First-principles data

When monoclinic Ba6OS2Se3 (C2/m, #12) is calculated with r2SCAN+rVV10 (remark: has imaginary modes; without LO-TO splitting), the ω_max(Γ) is 219 cm^-1.